HSE06 on r2SCAN geometries run on In-Zn-O in the amorphous phase (In:Zn at. ratio 1:1), O atom (neighbours Zn at 1.96 Å (which has 4 O), Zn at 2.08 Å (4 O), In at 2.19 Å (6 O), In at 2.30 Å (4 O); 3.78 Å from the defect) at an O vacancy (charge +1; the missing O was bonded to 1 In and 2 Zn; nearest metals Zn at 1.8 Å, In at 2.0 Å, Zn at 2.3 Å, Zn at 3.4 Å and Zn at 3.5 Å) (remark: a learned potential made the glass; this form is never the stable one in HSE06) finished: s-projected atomic spin population (PAW sphere) = 0.004 electrons, α minus β p-electron population in the atom's PAW sphere = 0.052 electrons
r²SCAN run on InGaZnO₄ quenched into the amorphous state at 270 K ps⁻¹, In atom (neighbours O at 2.06, 2.07, 2.09, 2.18 and 2.46 Å; nearest metal In at 3.15 Å; 2.09 Å from the defect) at an O vacancy (charge +1; the missing O was bonded to 2 In and 1 Ga; nearest metals In at 2.0 Å, In at 2.1 Å, Ga at 2.3 Å, Ga at 3.5 Å and In at 3.8 Å) (remark: a learned potential made the glass; this form is never the stable one in HSE06) finished: s-projected atomic spin population (PAW sphere) = 0.008 electrons, α minus β p-electron population in the atom's PAW sphere = 0.006 electrons, d-orbital spin population in the atom's PAW sphere = 0.003 electrons
HSE06 on r2SCAN geometries run on In-Zn-O in the amorphous phase (In:Zn at. ratio 2:1), O atom (neighbours Zn at 1.94 Å (which has 4 O), In at 2.14 Å (6 O), In at 2.23 Å (6 O), In at 2.38 Å (4 O); 2.79 Å from the defect) at an O vacancy (charge +1; the missing O was bonded to 3 In; nearest metals In at 1.8 Å, In at 2.3 Å, In at 3.4 Å, In at 3.6 Å and In at 3.7 Å) (remark: a learned potential made the glass; it may ionize in a larger cell; this form is never the stable one in HSE06) finished: s-projected atomic spin population (PAW sphere) = 0.007 electrons, α minus β p-electron population in the atom's PAW sphere = 0.044 electrons
LAK on r2SCAN geometries run on amorphous Ga-Zn oxide (Ga:Zn = 5:1), Ga atom (neighbours O at 1.85, 1.87 and 1.87 Å; H at 1.61 Å; nearest metal Ga at 2.79 Å; 1.61 Å from the defect) at an O vacancy holding one H (charge 0; as H on metal; the missing O was bonded to 2 Ga and 1 Zn; nearest metals Ga at 1.6 Å, Ga at 1.8 Å, Zn at 2.2 Å, Ga at 2.9 Å and Ga at 3.1 Å) (remark: a learned potential made the glass; it may ionize in a larger cell; this form is never the stable one in HSE06) finished: s-projected atomic spin population (PAW sphere) = -0.012 electrons, α minus β p-electron population in the atom's PAW sphere = 0.003 electrons, d-orbital spin population in the atom's PAW sphere = 0.020 electrons
LAK on r2SCAN geometries run on amorphous InGaZnO_x (In/Ga/Zn molar ratio 1/2/1), In atom (neighbours O at 2.11, 2.15, 2.19, 2.23, 2.25 and 2.49 Å; nearest metal Ga at 3.20 Å; 4.5 Å from the defect) at an O vacancy holding one H (charge 0; as H on metal; the missing O was bonded to 1 In, 1 Ga and 1 Zn; nearest metals Ga at 1.8 Å, In at 2.1 Å, Zn at 2.5 Å, Ga at 2.9 Å and Zn at 3.1 Å) (remark: a learned potential made the glass; it may ionize in a larger cell; this form is never the stable one in HSE06) finished: s-projected atomic spin population (PAW sphere) = 0.008 electrons, α minus β p-electron population in the atom's PAW sphere = 0.003 electrons, d-orbital spin population in the atom's PAW sphere = 0.001 electrons
HSE06 on r2SCAN geometries run on Ga-Zn-O in the amorphous phase (Ga:Zn at. ratio 2:1), Ga atom (neighbours O at 1.82, 1.85, 1.86 and 1.89 Å; nearest metal Ga at 3.03 Å; 4.31 Å from the defect) at an O vacancy (charge +1; the missing O was bonded to 2 Ga and 1 Zn; nearest metals Zn at 1.6 Å, Ga at 1.7 Å, Ga at 3.1 Å, Ga at 3.3 Å and Ga at 3.3 Å) (remark: a learned potential made the glass; this form is never the stable one in HSE06) finished: s-projected atomic spin population (PAW sphere) = 0.006 electrons, α minus β p-electron population in the atom's PAW sphere = 0.006 electrons, d-orbital spin population in the atom's PAW sphere = 0.001 electrons
LAK on r2SCAN geometries run on In-Zn-O in the amorphous phase (In:Zn at. ratio 1:2), H atom (neighbours Zn at 1.77 Å (which has 4 O), Zn at 1.81 Å (5 O), Zn at 1.94 Å (4 O); nearest O at 2.25 and 2.30 Å) with the most spin in its sphere at interstitial H (charge 0; as H on metal; nearest metals Zn at 1.8 Å, Zn at 1.8 Å, Zn at 1.9 Å, Zn at 2.8 Å and In at 3.2 Å) (remark: a learned potential made the glass; this form is never the stable one in HSE06) finished: s-projected atomic spin population (PAW sphere) = 0.187 electrons
r²SCAN run on amorphous InGaZnO_x (In/Ga/Zn molar ratio 5/1/6), Ga atom (neighbours O at 1.80, 1.82 and 1.86 Å; nearest metal Zn at 2.91 Å; 1.6 Å from the defect) with the most spin in its sphere at an O vacancy (charge +1; the missing O was bonded to 1 In, 1 Ga and 2 Zn; nearest metals Ga at 1.6 Å, In at 2.1 Å, Zn at 2.2 Å, Zn at 2.9 Å and Zn at 2.9 Å) (remark: a learned potential made the glass; it may ionize in a larger cell; this form is never the stable one in HSE06) finished: s-projected atomic spin population (PAW sphere) = 0.039 electrons, α minus β p-electron population in the atom's PAW sphere = 0.068 electrons, d-orbital spin population in the atom's PAW sphere = 0.014 electrons
HSE06 on r2SCAN geometries run on In-Ga-O in the amorphous phase (In:Ga at. ratio 1:5), Ga atom (neighbours O at 1.90, 1.91, 1.99, 2.00 and 2.07 Å; nearest metal Ga at 3.05 Å; 4.89 Å from the defect) at an O vacancy (charge +1; the missing O was bonded to 3 Ga; nearest metals Ga at 1.2 Å, Ga at 1.8 Å, Ga at 3.3 Å, Ga at 3.6 Å and Ga at 3.6 Å) (remark: a learned potential made the glass; this form is never the stable one in HSE06) finished: s-projected atomic spin population (PAW sphere) = 0.004 electrons, α minus β p-electron population in the atom's PAW sphere = 0.003 electrons, d-orbital spin population in the atom's PAW sphere = 0.001 electrons
r²SCAN run on glassy Ga₂O₃, Ga atom (neighbours O at 1.81, 1.83, 1.86 and 1.91 Å; nearest metal Ga at 3.02 Å; 2.25 Å from the defect) at an O vacancy (charge +1; the missing O was bonded to 3 Ga; nearest metals Ga at 1.9 Å, Ga at 2.3 Å, Ga at 2.5 Å, Ga at 2.7 Å and Ga at 2.9 Å) (remark: a learned potential made the glass; the structure isn't a minimum in HSE06; this form is never the stable one in HSE06) finished: s-projected atomic spin population (PAW sphere) = 0.003 electrons, α minus β p-electron population in the atom's PAW sphere = 0.002 electrons, d-orbital spin population in the atom's PAW sphere = 0.001 electrons
LAK on r2SCAN geometries run on In-Ga-O in the amorphous phase (In:Ga at. ratio 1:2), O atom (neighbours Ga at 1.89 Å (which has 3 O), In at 2.12 Å (5 O), In at 2.31 Å (5 O), In at 2.38 Å (6 O); 3.38 Å from the defect) at an O vacancy (charge +1; the missing O was bonded to 3 Ga; nearest metals Ga at 1.8 Å, Ga at 2.0 Å, Ga at 2.2 Å, In at 3.3 Å and Ga at 3.4 Å) (remark: a learned potential made the glass; this form is never the stable one in HSE06) finished: s-projected atomic spin population (PAW sphere) = 0.006 electrons, α minus β p-electron population in the atom's PAW sphere = 0.076 electrons
LAK on r2SCAN geometries run on amorphous In-Ga-Zn oxide (In:Ga:Zn = 1:3:2), Zn atom (neighbours O at 1.89, 1.90, 2.12 and 2.19 Å; nearest metal Ga at 2.87 Å; 3.87 Å from the defect) at an O vacancy (charge +1; the missing O was bonded to 2 Ga and 1 Zn; nearest metals Ga at 1.9 Å, Ga at 1.9 Å, Zn at 2.8 Å, Ga at 3.2 Å and Ga at 3.3 Å) (remark: a learned potential made the glass; this form is never the stable one in HSE06) finished: s-projected atomic spin population (PAW sphere) = -0.001 electrons, α minus β p-electron population in the atom's PAW sphere = -0.001 electrons, d-orbital spin population in the atom's PAW sphere = 0.001 electrons